Simulation summary

Within HSE06, substitutional point defect Ru_B in an unsupported h-BN monolayer (remark: depends on the cell's size; a hybrid suits the metal reservoir poorly; a lower bound, as the guest's own compounds aren't counted; not checked against measurements) is found to have an E_f(q = 0), B-rich, μ_Ru = μ(hcp Ru) of 7.29 eV and an E_f(q = 0), N-rich, μ_Ru = μ(hcp Ru) of 4.62 eV.